bare copper(100), reaction MoCl5 → MoCl4* + Cl* at a full inhibitor layer of (dimethylamino)trimethylsilane (bound by SiMe3(NMe2) → SiC5H14N* + ½ H2; 2.0 per nm²), at a gas pressure of 10 Pa, in a 1.01 nm² simulation cell; transition-state theory on rev-vdW-DF2//r2SCAN+rVV10 (remark: not checked against measurements; an unconfirmed saddle; the adsorbed precursor is ionized, so this holds only at about one per cell; with estimated vibrations); log10 of the rate constant of the reaction from the adsorbed state in s⁻¹ (400 °C): 12.4
bare ruthenium(0001), reaction RuCpEt(CO)2 → Ru(C5H5)Et(CO)* + CO* (RuCpEt(CO)2 = dicarbonyl(cyclopentadienyl)(ethyl)ruthenium) at a full inhibitor layer of butanethiol (bound by BuSH → C4H9S* + ½ H2; 5.7 per nm²), less one molecule per cell,, at a gas pressure of 10 Pa, in a 1.57 nm² simulation cell; transition-state theory on r2SCAN+rVV10 (remark: not checked against measurements; from a constrained structure, not a true saddle; the inhibitors move aside, over an unknown barrier; the top may be a constrained point on the way into the layer; with estimated vibrations); log10 of the rate constant of the reaction from the adsorbed state in s⁻¹ (250 °C): -1.0
amorphous SiO2 with 4.1 OH per nm², reaction O-[C3H9Si]* + Mo(MeCp)(CO)2(NO) → O-Mo(CO)2(NO)* + [C3H9Si]MeCp (Mo(MeCp)(CO)2(NO) = dicarbonyl(methylcyclopentadienyl)(nitrosyl)molybdenum) at a full inhibitor layer of (dimethylamino)trimethylsilane (bound by SiMe3(NMe2) + H* → SiC3H9* + C2H7N; 2.8 per nm²), less one molecule per cell,, 1.45 nm² cell, gas at 10 Pa; transition-state theory on optB88-vdW//r2SCAN+rVV10 (remark: not checked against measurements; a higher saddle may lie on the way; an unconfirmed saddle; one patch of a glass that a learned potential made; the slab has a lower form; with estimated vibrations); log10 of the rate constant of the reaction from the adsorbed state in s⁻¹ (250 °C): -22.7
OH-terminated amorphous HfO2 (6.7 groups/nm²) bearing Ru(dmbd)(CO)2* formed from Ru(dmbd)(CO)3 by CO elimination, reaction Ru(dmbd)(CO)2* + H2 → Ru(dmbd)(CO)(H2)* + CO, at a gas pressure of 10 Pa, in a 1.19 nm² simulation cell; transition-state theory on rev-vdW-DF2//r2SCAN+rVV10 (remark: not checked against measurements; one patch of a glass that a learned potential made; the ligand could probably leave far faster unaided; the precursor's own reaction is doubtful; with estimated vibrations); log10 of the rate constant of the reaction from the adsorbed state in s⁻¹ (250 °C): -4.5
bare tungsten(110), reaction [C5H4N]* + Ru(tmm)(CO)3 → [C5H4N]Ru(tmm)(CO)2* + CO (Ru(tmm)(CO)3 = tricarbonyl(trimethylenemethane)ruthenium) at a full inhibitor layer of pyridine (bound by pyridine → C5H4N* + ½ H2; 4.7 per nm²), at a gas pressure of 10 Pa, in a 1.48 nm² simulation cell; transition-state theory on optB88-vdW//r2SCAN+rVV10 (remark: not checked against measurements; from a constrained structure, not a true saddle; other bonds change too; with estimated vibrations); log10 of the rate constant of the reaction from the adsorbed state in s⁻¹ (250 °C): -19.1
bare Co(0001), reaction Hf(NMe2)4 → C8H23HfN4* + H* (by C-H scission; Hf(NMe2)4 = tetrakis(dimethylamido)hafnium) at a full inhibitor layer of butylphosphonic acid (bound by BuPO3H2 → PC4H10O3* + ½ H2; 5.4 per nm²), less one molecule per cell,, 1.47 nm² cell, gas at 10 Pa; transition-state theory on optB88-vdW//r2SCAN+rVV10 (remark: not checked against measurements; from a constrained structure, not a true saddle; with estimated vibrations); log10 of the rate constant of the reaction from the adsorbed state in s⁻¹ (250 °C): -32.1
amorphous WO3 with 4.1 OH/nm² (model of the native oxide on W), reaction Mo(PhEt)2 → C16H19Mo* + H* (by C-H scission; Mo(PhEt)2 = bis(ethylbenzene)molybdenum), at a gas pressure of 10 Pa, in a 1.46 nm² simulation cell; transition-state theory on HSE06-D3(BJ)//r2SCAN+rVV10 (remark: r2SCAN+rVV10 missed its lab check on sticking probabilities; a lower path may exist; an electron probably moves on adsorption; an upper limit; its electronic state is in doubt; one patch of a glass that a learned potential made; the adsorbed molecule is an ion; with estimated vibrations); log10 of the rate constant of the reaction from the adsorbed state in s⁻¹ (250 °C): -26.2
non-crystalline Al2O3 with 7.2 surface OH groups per square nanometer, reaction C6H15Si* + H2 → C6H16Si + H* at a full inhibitor layer of butyl(dimethylamino)dimethylsilane (bound by SiMe2(nBu)(NMe2) + H* → SiC6H15* + C2H7N; 2.7 per nm²), at a gas pressure of 10 Pa, in a 1.11 nm² simulation cell; transition-state theory on ωB97M-V//r2SCAN+rVV10 (remark: r2SCAN+rVV10 missed its lab check on layers' densities and losses; one patch of a glass that a learned potential made; the slab has a lower form; with estimated vibrations); log10 of the rate constant of the reaction from the adsorbed state in s⁻¹ (250 °C): -11.6
bare molybdenum(110), reaction Si(OH)(OtBu)3 → Si(OH)(OtBu)2* + OtBu* (Si(OH)(OtBu)3 = tris(tert-butoxy)(hydroxy)silane) at a full inhibitor layer of butanethiol (bound by BuSH → C4H9S* + ½ H2; 5.9 per nm²), at a gas pressure of 10 Pa, in a 1.54 nm² simulation cell; transition-state theory on rev-vdW-DF2//r2SCAN+rVV10 (remark: not checked against measurements; a structure isn't fully relaxed; a surface atom is drawn up, over an unknown barrier; from a constrained structure, not a true saddle; with estimated vibrations); log10 of the rate constant of the reaction from the adsorbed state in s⁻¹ (250 °C): -87.0
native oxide of molybdenum, modeled as amorphous MoO3 with 4.1 OH per nm², reaction RuCp2 → Ru(C5H5)* + C5H5* (RuCp2 = bis(cyclopentadienyl)ruthenium), at a gas pressure of 10 Pa, in a 1.46 nm² simulation cell; transition-state theory on rev-vdW-DF2//r2SCAN+rVV10 (remark: this method missed its lab check on sticking probabilities; a higher saddle may lie on the way; a lower path may exist; a structure isn't fully relaxed; an electron probably moves on adsorption; one patch of a glass that a learned potential made; the adsorbed molecule is an ion; the path was followed in a higher electronic state; the saddle covers only part of the step; with estimated vibrations); log10 of the rate constant of the reaction from the adsorbed state in s⁻¹ (250 °C): -15.7
bare (100) face of TiN, reaction MoO2Cl2 → MoO2Cl* + Cl* at a full inhibitor layer of hexafluoroacetylacetone (enol) (bound by Hhfac → C5HO2F6* + ½ H2; 2.8 per nm²), less one molecule per cell,, at a gas pressure of 10 Pa, in a 1.78 nm² simulation cell; transition-state theory on rev-vdW-DF2//r2SCAN+rVV10 (remark: not checked against measurements; its electronic state is in doubt; with estimated vibrations); log10 of the rate constant of the reaction from the adsorbed state in s⁻¹ (400 °C): 7.9
Si0.5Ge0.5(100) terminated with OH on the Si atom and H on the Ge atom of every dimer, on alternate sides of the row, reaction MoOCl4 → MoOCl3* + Cl* (opening one of the surface's Si-Ge bonds), at a gas pressure of 10 Pa, in a 1.22 nm² simulation cell; transition-state theory on HSE06-D3(BJ)//r2SCAN+rVV10 (remark: r2SCAN+rVV10 missed its lab check on sticking probabilities; a lower path may exist; an electron probably moves on adsorption; one random arrangement of the alloy; the saddle covers only part of the step; the saddle may be that of another motion; with estimated vibrations); log10 of the rate constant of the reaction from the adsorbed state in s⁻¹ (250 °C): 2.3
amorphous Si3N4 with surface densities of 4.3 NH2 and 4.3 NH per nm², reaction N-H* + Ir(MeCp)(chd) → N-Ir(MeCp)(chd·H)* (Ir(MeCp)(chd) = (1,3-cyclohexadiene)(methylcyclopentadienyl)iridium), at a gas pressure of 10 Pa, in a 1.16 nm² simulation cell; transition-state theory on HSE06-D3(BJ)//r2SCAN+rVV10 (remark: r2SCAN+rVV10 missed its lab check on sticking probabilities; its edge-sharing tetrahedra may be unusually reactive; one patch of a glass that a learned potential made; the saddle may be that of another motion; the slab has a lower form; with estimated vibrations); log10 of the rate constant of the reaction from the adsorbed state in s⁻¹ (250 °C): -8.5